ceria (CeO2), vanadium dopant on a Ce site; r²SCAN; vanadium Bader net charge at a total defect charge of +2 2.32 e; vanadium Bader net charge at a total defect charge of +1 2.32 e; vanadium Bader net charge at a total defect charge of -1 1.96 e